DFT results

1. Cu₂TiS₄ in Imma, no. 74: r2SCAN average Bader volume per Cu atom 12.3 Å^3, average Bader volume per Ti atom 8.8 Å^3, average Bader volume per S atom 22.8 Å^3
2. CaInGa6 in Pmm2: r2SCAN volume-normalized absorption cross section of a small nanosphere in water (400–700 nm) 8.1 μm²/μm³, volume-normalized absorption cross section of a small nanosphere in water (700–1350 nm) 2.2 μm²/μm³
3. C6H4CdN4S2 in P21/m: r²SCAN+rVV10 distance between the nearest carbon and hydrogen atoms 1.08 angstrom, distance between the nearest carbon and nitrogen atoms 1.18 angstrom, distance between the nearest carbon and sulfur atoms 1.63 angstrom, distance between the nearest cadmium and nitrogen atoms 2.28 angstrom
4. Cs₂AuZnO in P2₁/m, no. 11: r²SCAN+rVV10 plasma frequency ω_p 2.83 eV, square root of the mean-square Fermi velocity 9.26 ×10⁵ m/s, figure of merit ρ_0λ 56.9 ×10⁻¹⁶ Ω m², minimum plasma frequency 0.16 eV, maximum plasma frequency 4.89 eV, resistivity–mean free path product along the best axis 19.0 ×10⁻¹⁶ Ω m²